Calculated properties

At the PET-OMAD-S (machine-learned potential) level, VRbN2 in Fd-3m shows a compression modulus of 110 GPa.